DFT results

At the HSE06 on r²SCAN geometries level, an O atom (bonded to 3 In and 1 Zn; to 3 In without the defect; 2.76 Å from the defect) at interstitial H (charge -1; as a hydroxyl; nearest metals Zn at 2.4 Å, In at 2.5 Å, Zn at 2.8 Å, Zn at 2.8 Å and Zn at 2.9 Å) in amorphous In-Zn-O with In:Zn = 2:1 (remark: such values missed their lab check; a learned potential made the glass; it may ionize in a larger cell; metals trap two of the electrons, and in HSE06 such forms are almost never as stable as charge +1; includes a lasting rearrangement of the glass) shows a C_Q (e²qQ/h) of ¹⁷O of 3.04 MHz.
At the r²SCAN level, an O atom (bonded to 1 In and 3 Ga; 3.10 Å from the defect) at an O vacancy (charge +2; the missing O was bonded to 3 Ga; nearest metals Ga at 2.0 Å, Ga at 2.0 Å, Ga at 2.3 Å, Ga at 2.8 Å and Ga at 3.0 Å) in amorphous In-Ga-O with In:Ga = 1:5 (remark: such values missed their lab check; a learned potential made the glass) shows a C_Q (e²qQ/h) of ¹⁷O of -2.88 MHz and a ηQ of 0.51.
According to HSE06 on r²SCAN geometries, an O atom (bonded to 3 In and 1 Ga; 3.69 Å from the defect) at an O vacancy with one H 4.0 Å away (charge +1; as H on metal; the missing O was bonded to 1 In and 2 Zn; the metals nearest to the vacant site are Zn at 1.8 Å, In at 2.2 Å, Zn at 2.3 Å, In at 2.8 Å and Ga at 3.1 Å) in amorphous InGaZnO4 (cooled at 270 K/ps) (remark: such values missed their lab check; a learned potential made the glass; includes a lasting rearrangement of the glass) has a C_Q (e²qQ/h) of ¹⁷O of 2.22 MHz.
At the HSE06 on r²SCAN geometries level, an O atom (bonded to 2 Ga and 1 Zn; 3.73 Å from the defect) at an O vacancy (charge 0; the missing O was bonded to 3 Ga; nearest metals Ga at 1.6 Å, Ga at 1.7 Å, Zn at 3.4 Å, Zn at 3.4 Å and Ga at 3.5 Å) in amorphous Ga-Zn-O with Ga:Zn = 2:1 (remark: such values missed their lab check; a learned potential made the glass; includes a lasting rearrangement of the glass) shows a C_Q (e²qQ/h) of ¹⁷O of 4.95 MHz.
According to LAK on r²SCAN geometries, an O atom (bonded to 2 In and 2 Ga; 2.64 Å from the defect) at an O vacancy holding one H (charge +1; as H on metal; the missing O was bonded to 2 In and 2 Ga; nearest metals Ga at 2.0 Å, In at 2.0 Å, In at 2.2 Å, Ga at 2.5 Å and Ga at 3.7 Å) in amorphous In-Ga-O with In:Ga = 2:1 (remark: such values missed their lab check; a learned potential made the glass) has a C_Q (e²qQ/h) of ¹⁷O of -2.33 MHz.
At the LAK on r²SCAN geometries level, an O atom (bonded to 1 Ga and 2 Zn; 2.64 Å from the defect) at an O vacancy holding one H (charge -1; as H on metal; the missing O was bonded to 2 In, 1 Ga and 1 Zn; nearest metals Ga at 1.6 Å, In at 2.1 Å, In at 2.2 Å, Zn at 2.9 Å and Zn at 3.0 Å) in a-In–Ga–Zn–O with cation ratio In:Ga:Zn = 3:2:1 (remark: such values missed their lab check; a learned potential made the glass; it may ionize in a larger cell; metals trap two of the electrons, and in HSE06 such forms are almost never as stable as charge +1) shows a C_Q (e²qQ/h) of ¹⁷O of 5.01 MHz.
According to r²SCAN, an O atom (bonded to 3 Ga; 3.05 Å from the defect) at an O vacancy holding one H (charge -1; as H on metal; the missing O was bonded to 2 Ga; nearest metals Ga at 1.9 Å, Ga at 2.3 Å, Zn at 2.6 Å, Ga at 2.9 Å and Zn at 3.0 Å) in amorphous In-Ga-Zn oxide (In:Ga:Zn = 1:4:1) (remark: such values missed their lab check; a learned potential made the glass; metals trap two of the electrons, and in HSE06 such forms are almost never as stable as charge +1; the sign means little, as η is near 1) has a C_Q (e²qQ/h) of ¹⁷O of 3.30 MHz and a ηQ of 0.95.
At the HSE06 on r²SCAN geometries level, an O atom (bonded to 1 In and 2 Ga; 3.72 Å from the defect) at interstitial H (charge +1; as a hydroxyl; nearest metals Ga at 2.3 Å, In at 2.6 Å, In at 2.6 Å, Ga at 2.7 Å and Ga at 2.7 Å) in amorphous In-Ga oxide (In:Ga = 1:2) (remark: such values missed their lab check; a learned potential made the glass) shows a C_Q (e²qQ/h) of ¹⁷O of 4.76 MHz.